{"compound": "C₂₄H₁₄O₄", "space_group": "P1̄", "method": "r²SCAN+rVV10", "conduction-band effective mass [mₑ]": 4.20}
{"compound": "Gd3NSe3", "space_group": "Pnma", "method": "r²SCAN", "conduction-band effective mass [mₑ]": 0.61}
{"compound": "diindium triselenide (In₂Se₃)", "space_group": "C2/m", "method": "r²SCAN+rVV10", "conduction-band effective mass [mₑ]": 0.54, "experimental value": "In2Se3 (phase not stated): electron mass 0.24 m_e"}
{"compound": "W₂MoS₆", "space_group": "P6̄m2", "method": "r²SCAN+rVV10", "conduction-band effective mass [mₑ]": 0.72}
{"compound": "Sr6Cu3P5", "space_group": "P42mc", "method": "r²SCAN+rVV10", "conduction-band effective mass [mₑ]": 0.81}
{"compound": "Li2SrNiH8", "space_group": "P-3m1", "method": "r²SCAN", "conduction-band effective mass [mₑ]": 0.49}
{"compound": "BaRhH₃", "space_group": "C222₁", "method": "r²SCAN", "conduction-band effective mass [mₑ]": 0.36}
{"compound": "CaPtTeO6", "space_group": "P-31c", "method": "r²SCAN", "conduction-band effective mass [mₑ]": 4.00}
{"compound": "Sr2CrTaO6", "space_group": "Fm-3m", "method": "r²SCAN+U", "conduction-band effective mass [mₑ]": 0.66}
{"compound": "Ca₂AlF₈", "space_group": "C2/m", "method": "r²SCAN", "conduction-band effective mass [mₑ]": 11.00}
{"compound": "BaSe3", "space_group": "Pc", "method": "r²SCAN+rVV10", "conduction-band effective mass [mₑ]": 0.53}
{"compound": "CsYTiSe₄", "space_group": "P2₁/m", "method": "r²SCAN+rVV10", "conduction-band effective mass [mₑ]": 2.40}
{"compound": "CaHg₄F₁₀", "space_group": "I4/m", "method": "r²SCAN", "conduction-band effective mass [mₑ]": 0.41}
{"compound": "PON₃F₂", "space_group": "P1̄", "method": "r²SCAN+rVV10", "conduction-band effective mass [mₑ]": 15.00}
{"compound": "PuBrF₂", "space_group": "Cmcm", "method": "r²SCAN", "conduction-band effective mass [mₑ]": 17.00}
{"compound": "BeP", "space_group": "C2/m", "method": "r²SCAN", "conduction-band effective mass [mₑ]": 0.40}
{"compound": "NH₄Sc(NH₃)F₄", "space_group": "C2", "method": "r²SCAN+rVV10", "conduction-band effective mass [mₑ]": 6.70}
{"compound": "Rb3Tl3CaBr8", "space_group": "R-3m", "method": "r²SCAN+rVV10", "conduction-band effective mass [mₑ]": 0.61}
{"compound": "KIn₂UCl₈", "space_group": "P2/m", "method": "r²SCAN+rVV10", "conduction-band effective mass [mₑ]": 5.10}
{"compound": "KBiPdCl₆", "space_group": "P312", "method": "r²SCAN+rVV10", "conduction-band effective mass [mₑ]": 9.90}
{"compound": "Ag₂PtBr₈", "space_group": "C2/m", "method": "r²SCAN+rVV10", "conduction-band effective mass [mₑ]": 1.50}
{"compound": "RbBr₂F", "space_group": "P4/mmm", "method": "r²SCAN+rVV10", "conduction-band effective mass [mₑ]": 0.43}
{"compound": "RbTl(CO₃)₂", "space_group": "C2/c", "method": "r²SCAN", "conduction-band effective mass [mₑ]": 0.68}
{"compound": "Tl2UZrO6", "space_group": "Fm-3m", "method": "r²SCAN", "conduction-band effective mass [mₑ]": 11.00}
{"compound": "LiAc₃Cr₂O₉", "space_group": "C2", "method": "r²SCAN+U", "conduction-band effective mass [mₑ]": 19.00}
{"compound": "Ba₂SnOF₆", "space_group": "Cc", "method": "r²SCAN", "conduction-band effective mass [mₑ]": 0.71}
{"compound": "Rb₃K₃MgCl₈", "space_group": "R3̄m", "method": "r²SCAN+rVV10", "conduction-band effective mass [mₑ]": 0.52}
{"compound": "Fe₁₀O₁₁F₉", "space_group": "Pm", "method": "r²SCAN+U", "conduction-band effective mass [mₑ]": 4.10}
{"compound": "CaBiTaO₆", "space_group": "P3̄1c", "method": "r²SCAN", "conduction-band effective mass [mₑ]": 0.76}
{"compound": "manganese(II) selenide (MnSe)", "space_group": "Amm2", "method": "r²SCAN", "conduction-band effective mass [mₑ]": 0.89}
{"compound": "La2MgTiO6", "space_group": "P21/c", "method": "r²SCAN", "conduction-band effective mass [mₑ]": 3.10}
{"compound": "La2MoTe3O12", "space_group": "Pnma", "method": "r²SCAN", "conduction-band effective mass [mₑ]": 5.60}